According to rev-vdW-DF2, SiCl₂I* ⟶ SiCl₂* + I* at the Ni-terminated (100) facet of δ-phase Ni₂Si (lattice constants b < a < c) has a Si-I separation at the saddle point for the dissociating bond of 3.70 angstrom, a modulus of the imaginary harmonic frequency of the transition structure on a rigid slab of 33 cm^-1, a net atomic Bader charges summed over the adsorbate in the transition state of -0.16 e and a ZPE difference between transition state and initial state of -0.01 eV.

At the rev-vdW-DF2 level, SiCl₂I₂* decomposition to SiCl₂I* + I* on the Si termination of C49-TiSi₂(021) in the a < c < b cell setting shows a Si-I separation at the saddle point for the dissociating bond of 2.82 angstrom, a modulus of the imaginary harmonic frequency of the transition structure on a rigid slab of 22 cm^-1, a net atomic Bader charges summed over the adsorbate in the transition state of -0.37 e and a ZPE difference between transition state and initial state of -0.01 eV.

At the rev-vdW-DF2 level, loss of one I atom from adsorbed SiFI to the surface, forming SiF* and I*, on Si-terminated WSi₂(112) in the tetragonal phase (remark: the saddle is mainly another motion than the bond's breaking) shows a Si-I separation at the saddle point for the dissociating bond of 2.61 angstrom, a modulus of the imaginary harmonic frequency of the transition structure on a rigid slab of 16 cm^-1, a net atomic Bader charges summed over the adsorbate in the transition state of -0.21 e and a ZPE difference between transition state and initial state of -0.01 eV.

According to rev-vdW-DF2, the reaction SiI* + H* → HI* + Si* on Si-terminated NbSi2(10-12) (remark: the saddle is mainly another motion than the bond's breaking) has a Si-I separation at the saddle point for the dissociating bond of 3.57 angstrom, an I-H bond length in the transition state (forming bond) of 1.66 angstrom, a modulus of the imaginary harmonic frequency of the transition structure on a rigid slab of 257 cm^-1, a net atomic Bader charges summed over the adsorbate in the transition state of -0.18 e and a ZPE difference between transition state and initial state of -0.06 eV.

According to rev-vdW-DF2, the reaction SiFI3* → SiFI2* + I* on Si-terminated NiSi2(111) (remark: the saddle is mainly another motion than the bond's breaking) has a Si-I separation at the saddle point for the dissociating bond of 2.49 angstrom, a modulus of the imaginary harmonic frequency of the transition structure on a rigid slab of 92 cm^-1, a net atomic Bader charges summed over the adsorbate in the transition state of -0.10 e and a ZPE difference between transition state and initial state of -0.02 eV.

According to rev-vdW-DF2, SiH₂I₂* ⟶ SiH₂I* + I* at the Si-terminated (011) facet of IrSi (lattice constants b < a < c) (remark: it probably has a faster way to split; the saddle is mainly another motion than the bond's breaking; further bonds break past the saddle) has a Si-I separation at the saddle point for the dissociating bond of 2.51 angstrom, a modulus of the imaginary harmonic frequency of the transition structure on a rigid slab of 31 cm^-1, a net atomic Bader charges summed over the adsorbate in the transition state of 0.05 e and a ZPE difference between transition state and initial state of -0.01 eV.

According to rev-vdW-DF2, the decomposition of adsorbed SiF₂I to adsorbed SiF₂ and adsorbed I on the silicon-terminated (10-11) face of hexagonal MoSi₂ (remark: the surface itself rearranges) has a Si-I separation at the saddle point for the dissociating bond of 3.02 angstrom, a modulus of the imaginary harmonic frequency of the transition structure on a rigid slab of 126 cm^-1, a net atomic Bader charges summed over the adsorbate in the transition state of -0.48 e and a ZPE difference between transition state and initial state of -0.01 eV.

According to rev-vdW-DF2, the surface dissociation step SiHI₂* + * → SiHI* + I* on Ni/Si-terminated NiSi(111) has a Si-I separation at the saddle point for the dissociating bond of 3.08 angstrom, a modulus of the imaginary harmonic frequency of the transition structure on a rigid slab of 104 cm^-1, a net atomic Bader charges summed over the adsorbate in the transition state of -0.12 e and a ZPE difference between transition state and initial state of -0.02 eV.